With r2SCAN+D3(BJ)-ATM, we obtain for a Br atom occupying an O lattice site (4-fold site) in hexagonal La2O3 in P-3m1 (substituted fraction x = 1/27) a substitution energy of 6.23 eV. With hybrid DFT (HSE06), we obtain for a Ni atom occupying a Ta lattice site in Ta2Co in I4/mcm (substituted fraction x = 1/16) a substitution energy of 0.59 eV.